DFT results

## one Ru atom on free-standing monolayer 1H-MoS2 with one S vacancy in the upper face, at 6% biaxial tension, where it lands from above
r2SCAN+rVV10 results
q_Bader(Ru): 0.11 e
Hirshfeld atomic spin moment, Ru: 0.09 Bohr magnetons
net spin moment: 0 Bohr magnetons
shortest ruthenium–sulfur distance: 2.28 Å
shortest ruthenium–molybdenum distance: 2.44 Å

## Ru(0001), with a full layer of H in fcc hollows, surface Ru atom (bonded to 2 H and 9 Ru, and to O of the adsorbate; level with the adsorbate-free surface's top heavy atom; one of 3 alike) beside intact adsorbed O2, coverage 0.99 per nm²
r2SCAN on r2SCAN+rVV10 geometries results
remark: at best metastable, as a reacted form is lower; a bond of the surface opens
net Bader charge of the ruthenium atom in the ground state: 0.31 e
atoms-in-molecules (AIM) charge on Ru with the core vacancy present and its charge counted: -0.01 e
spread of the Ru 3d5/2 initial-state shifts across like atoms (highest minus lowest): 0.15 eV

## clean RuAl(110), surface Ru atom (bonded to 6 Al and 4 Ru, and to Cl of the adsorbate; 0.1 Å above the adsorbate-free surface's top heavy atom) beside intact adsorbed SiMe3Cl, surface concentration Γ = 1.00 nm⁻²
r2SCAN on r2SCAN+rVV10 geometries results
remark: at best metastable, as a reacted form is lower
net Bader charge of the ruthenium atom in the ground state: -1.59 e
atoms-in-molecules (AIM) charge on Ru with the core vacancy present and its charge counted: -1.44 e

## ZrB2 (zirconium diboride) (space group P6/mmm, no. 191), Ru-on-B substitution (RuB)
r2SCAN meta-GGA results
Ru Bader charge: -1.27 e
μ(Ru): 0.0 Bohr magnetons
relaxation volume: 16.1 Å3
closest Ru-B contact: 2.02 Å
closest Ru-Zr contact: 2.63 Å

## Ta (space group Im-3m), Ru on Ta's site at the coherent twin boundary on (112), after sliding sideways from the ideal structure
r2SCAN meta-GGA results
QTAIM charge of Ru in the site adjacent to the fault plane: -1.39 e
shortest interatomic distance from Ru at the site adjacent to the fault plane (closest site): 2.728 Å
Bader charge of Ru far from the fault: -1.45 e
shortest interatomic distance to Ru at a site far from the fault: 2.792 Å
relaxation volume far from the fault: -5.5 Å3

## WSi2 (tungsten disilicide) (space group I4/mmm, no. 139), Ru_W at the (110) stacking fault, rigid-body shift (1/4)[1-11]
r2SCAN meta-GGA results
QTAIM charge of Ru in the site adjacent to the fault plane: -0.69 e
shortest interatomic distance from Ru at the site adjacent to the fault plane (closest site): 2.558 Å
Bader charge of Ru far from the fault: -0.65 e
shortest interatomic distance to Ru at a site far from the fault: 2.617 Å
relaxation volume far from the fault: -1.6 Å3

## one Ru atom on free-standing monolayer 1T-PtS2 with one S vacancy in the upper face, where it lands from above
r2SCAN+rVV10 results
q_Bader(Ru): 0.52 e
Hirshfeld atomic spin moment, Ru: 1.99 Bohr magnetons
net spin moment: 2 Bohr magnetons
shortest ruthenium–platinum distance: 2.50 Å

## Ru on W's site in amorphous W36Si14N50, mean over sites
r2SCAN meta-GGA results
remark: a learned potential made the glass
q_Bader(Ru): 0.06 e
V_B(Ru): 16.1 Å3
magnetic moment per Ru atom: 0.0 Bohr magnetons
minimum interatomic distance to Ru: 2.10 Å